{"compound": "Ti₃Ru₈Al₅", "space_group": "I4mm, #107", "system": "neutral Ru vacancy (site 1 of 4), 32-atom cell, from the pure elements", "method": "optPBE-vdW", "remark": "doubtful: it includes the strain energy of another functional's geometry", "formation energy [eV]": 1.7}
{"compound": "HfZr₅In₄", "space_group": "P4/mmm, #123", "method": "PBEsol", "formation energy [eV/atom]": -0.3}
{"compound": "TiWAl₆", "space_group": "C2/m, #12", "system": "neutral interstitial N, 24-atom cell", "method": "rev-vdW-DF2", "density of states within about 0.4 eV of the Fermi level [states/eV per atom]": 0.341}
{"compound": "BaNiGe₂", "space_group": "P2₁/m, #11", "method": "HSE06", "density of states within about 0.4 eV of the Fermi level [states/eV per atom]": 0.446}